Calculated properties

r2SCAN+rVV10 predicts that the reaction F* + HfCp(NMe2)3 → NMe2* + Hf(C5H5)F(NMe2)2 (HfCp(NMe2)3 = (cyclopentadienyl)tris(dimethylamido)hafnium) on TiN(111) fully covered by F atoms sitting where the next N layer would be (simulation cell cross-section 0.93 nm²) (remark: a structure isn't fully relaxed; crowded by its periodic images) has a Bader charge of the reacting F atom at the transition state of -0.81 e, a Bader charge of the reacting Hf atom at the transition state of 2.37 e and a Bader charge of the reacting N atom at the transition state of -1.14 e.
r2SCAN+rVV10 predicts that the reaction Hf(NMe2)4 → HfC8H24N4(H)* (in which the surface's O-H bond parts, with what it took from the surface in brackets; Hf(NMe2)4 = tetrakis(dimethylamido)hafnium) at a full inhibitor layer of pinacolborane (bound by HBpin + H* → BC6H12O2* + H2; 3.3 per nm²) on amorphous HfO2 with 6.7 OH/nm² (simulation cell cross-section 1.19 nm²) (remark: not checked against measurements; a higher saddle may lie on the way; one patch of a glass that a learned potential made) has a transition-state energy (relative to the separated reactants) of 2.34 eV and an activation barrier (from the adsorbed state) of 3.01 eV.
transition-state theory on r2SCAN+rVV10 gives HfCl4 adsorbed on a full inhibitor layer of aniline (bound by aniline → C6H6N* + ½ H2; 3.9 per nm²), less one molecule per cell, on uncovered cubic TaN(100) in a distorted form (simulation cell cross-section 1.54 nm²) (remark: not checked against measurements; its electronic state is in doubt; the ideal slab's distortion is peculiar to this cell; with estimated vibrations) a Arrhenius activation energy of molecular desorption (250 °C) of 2.92 eV, a log10 of the prefactor of molecular desorption in s⁻¹ (250 °C) of 18.0, a log10 of the rate constant of molecular desorption in s⁻¹ (150 °C) of -16.8, a log10 of the rate constant of molecular desorption in s⁻¹ (250 °C) of -10.2 and a log10 of the rate constant of molecular desorption in s⁻¹ (350 °C) of -5.7.
rev-vdW-DF2//r2SCAN+rVV10 predicts that the reaction Ru(acac)2(CO)2 → Ru(acac)2(CO)* + CO (Ru(acac)2(CO)2 = bis(acetylacetonato)dicarbonylruthenium) at a full inhibitor layer of acetic acid (bound by AcOH + OH* → C2H3O2* + H2O; 0.7 per nm²) on methylated amorphous SiO2 (a model of SiOCH), with 2.8 Si-CH3 and 1.4 OH per nm² (1.45 nm² cell) (remark: not checked against measurements; one patch of a glass that a learned potential made; the slab may have a lower form) has a transition-state energy (relative to the separated reactants) of 1.40 eV, a shift of the transition-state energy by the inhibitor (inhibited less uninhibited surface, each at its best site) of 0.49 eV, a reaction energy (from the separated reactants to the adsorbed products) of 1.04 eV and a reaction energy (from the separated reactants to the separated products) of 1.33 eV.